Ta2NbWRu2 (Cmmm) by r2SCAN+SOC -> atomic volume 16.1 Å^3/atom
SrIr2Zn (R-3m) by DFT (PBEsol) -> lowest Γ-point phonon frequency excluding acoustic modes (imaginary reported as negative) 39.44 cm^-1, phonon-limited basal-plane resistivity at 300 K 45.31 μΩ cm, 300 K lattice-scattering resistivity along c 377.7 μΩ cm, electron-phonon coupling constant λ 0.457, mean free path of electrons at 300 K 5.402 nm
ZrTa2Rh9 (P-3m1), +2% uniaxial strain along [11-20] by DFT (PBEsol) -> lowest Γ-point phonon frequency excluding acoustic modes (imaginary reported as negative) 94.84 cm^-1
SnPbSi2CGe3 (Cm) by DFT (PBEsol) -> atomic volume 21.9 Å^3/atom